Simulation summary

Q: What does r²SCAN give for AgCaEuSi3 [Fmmm]?
A: The W_adh with Al(001) (DFT, r²SCAN) is 1.20 J/m^2 and the adhesion-to-cohesion ratio for contact with aluminum (001) at the r²SCAN level is 0.561.

Q: What does r²SCAN give for Nb4O5 [Cmmm] (partner: Al(001))?
A: The W_adh with Al(001) (DFT, r²SCAN) is 1.21 J/m^2.

Q: What does r²SCAN give for InScZr2 [I4/mmm]?
A: The W_adh with Al(001) (DFT, r²SCAN) is 3.23 J/m^2 and the adhesion-to-cohesion ratio for contact with aluminum (001) at the r²SCAN level is 1.507.

Task: estimate the r²SCAN result for RbY(SeO3)2 [Pnma].
Answer: W_adh with Al(001) (DFT, r²SCAN) 0.18 J/m^2, interface energy γ_int with the (001) face of aluminum from r²SCAN 1.21 J/m^2 and adhesion-to-cohesion ratio for contact with aluminum (001) at the r²SCAN level 0.08